freestanding ZrO2 membrane with (-111) faces and 6 cation layers, derived from the monoclinic P21/c polymorph, 2 H2O on each face, 2 Al_Zr + 1 V_O per 44 Å² cell, dopants mid-film / LDA on r²SCAN+rVV10 geometries (remark: not checked against measurements) / solution energy relative to corundum and monoclinic ZrO2 1.535 eV per Al